When an isolated Bi adatom on fully H-terminated diamond(111), one H per top C atom is calculated with r2SCAN+rVV10, the nearest H neighbor distance in the transition-state geometry of the most favorable hop is 3.05 Å, the adatom height at the transition state of the easiest hop, relative to the clean surface's outermost atom is 2.84 Å, the Bader charge at the transition state for the most favourable hop is 0.01 e and the unsigned Hirshfeld spin moment of the adatom in the transition state for the easiest hop is 2.79 μ_B.